First-principles data

At the ωB97X-D3(BJ) level, the transition state of the gas-phase reaction CH3CH2SH + cyclo[CH2SiH2CH2SiH2] → CH3CH2SSiH2CH2SiH2CH3 (singlet path; second reactant: a molecular model of a carbosilane ring of two Si; surface modeled: a low-k organosilicate) shows an imaginary frequency magnitude of 965 cm-1, a H–Si distance for the extra bond between the two reactants of 1.82 Å, a Mayer bond order (MBO) of the additional H–Si bond linking the reactants of 0.19 and a Hirshfeld partial charge summed over the first reactant's atoms of -0.12 e.
According to ωB97X-D3(BJ), the first-order saddle point on the gas-phase protolysis pathway from SiH2Cl2 + HN(CH3)2 to SiHCl2N(CH3)2 + H2 (via the spin-singlet route) has an imaginary frequency magnitude of 1498 cm-1, a Si–H distance for the extra bond between the two reactants of 1.88 Å, a Mayer bond order (MBO) of the additional Si–H bond linking the reactants of 0.20 and a Hirshfeld partial charge summed over the first reactant's atoms of -0.18 e.
According to ωB97X-D3(BJ), the first-order saddle point along the gas-phase silylation pathway from GaF3 + Si2H6 to Ga(SiH3)F2 + SiH3F (via the spin-singlet route) has an imaginary frequency magnitude of 186 cm-1, a Ga–Si distance for the extra bond between the two reactants of 2.73 Å, a Mayer bond order (MBO) of the additional Ga–Si bond linking the reactants of 0.23 and a Hirshfeld partial charge summed over the first reactant's atoms of -0.21 e.
According to ωB97X-D3(BJ), the first-order saddle point along the gas-phase silylation pathway from MoO2F2 + SiH2Cl2 to MoO2(SiHCl2)F + HF (via the spin-singlet route) has an imaginary frequency magnitude of 1038 cm-1, a Mo–H distance for the extra bond between the two reactants of 1.94 Å, a Mayer bond order (MBO) of the additional Mo–H bond linking the reactants of 0.21 and a Hirshfeld partial charge summed over the first reactant's atoms of -0.09 e.